Simulation summary

r2SCAN meta-GGA run on lanthanum nickel silicide LaNi5Si3 [Cmcm, orthorhombic] finished: K_0 = 161 GPa
r2SCAN meta-GGA run on sodium praseodymium osmium oxide NaPr2OsO6 [P21/c, monoclinic] finished: K_0 = 123 GPa
r2SCAN meta-GGA run on Cu9Ti2O6(B2O5)2(BO3)2 [P-1, triclinic] finished: K_0 = 70 GPa
r2SCAN meta-GGA run on VW4Mo2 intermetallic [P-1, triclinic] finished: K_0 = 289 GPa
r2SCAN meta-GGA run on tantalum iron boride TaFe2B2 [I4/mmm, tetragonal] finished: K_0 = 243 GPa
r2SCAN meta-GGA run on titanium tantalum carbide Ti2TaC3 [Pnma, orthorhombic] finished: K_0 = 291 GPa
r2SCAN meta-GGA run on MnNiPdPt intermetallic [Pmmm, orthorhombic] finished: K_0 = 183 GPa
r2SCAN meta-GGA run on barium niobium oxide Ba4Nb2O9 [P63/m, hexagonal] finished: K_0 = 81 GPa
r2SCAN meta-GGA run on La2Mg4RhAu intermetallic [Amm2, orthorhombic] finished: K_0 = 54 GPa
r2SCAN meta-GGA run on Y3ZnAl3 intermetallic [C2/m, monoclinic] finished: K_0 = 70 GPa
r2SCAN meta-GGA run on lanthanum iridium sulfide La4Ir2S [C2/m, monoclinic] finished: K_0 = 45 GPa
r2SCAN meta-GGA run on LaCuAl3 intermetallic [I4mm, tetragonal] finished: K_0 = 86 GPa
r²SCAN+rVV10 run on Y8PtAs3Te4 [R-3m, rhombohedral] finished: K_0 = 71 GPa
r2SCAN meta-GGA run on ZrNbZn4 intermetallic [F-43m, cubic] finished: K_0 = 131 GPa
r²SCAN+rVV10 run on In2TeSe2 [I41md, tetragonal] finished: K_0 = 18 GPa
r2SCAN meta-GGA run on CaPtGaAl2 intermetallic [I4mm, tetragonal] finished: K_0 = 88 GPa
r2SCAN meta-GGA run on La2AgIn3 intermetallic [Cm, monoclinic] finished: K_0 = 59 GPa
r2SCAN meta-GGA run on strontium bismuth fluoride Sr2BiF2 [I4/mmm, tetragonal] finished: K_0 = 46 GPa
r2SCAN meta-GGA run on MgTiCuIn intermetallic [P4mm, tetragonal] finished: K_0 = 82 GPa
r2SCAN meta-GGA run on V2Pd3Pt4 intermetallic [C2/m, monoclinic] finished: K_0 = 220 GPa
r²SCAN+rVV10 run on CuAsS [R-3m] finished: K_0 = 46 GPa
r2SCAN meta-GGA run on LiNbO3 [P4mm] finished: K_0 = 112 GPa; vs measured: LiNbO3 (trigonal, R3c): bulk modulus 117.38 GPa (single crystal, 298 K, Hill average of single-crystal constants, adiabatic, ultrasonic pulse)
r²SCAN+rVV10 run on cesium silver phosphide Cs2AgP [Cmcm, orthorhombic] finished: K_0 = 22 GPa
r2SCAN meta-GGA run on gallium aluminum nitride GaAl2N3 [Cc, monoclinic] finished: K_0 = 206 GPa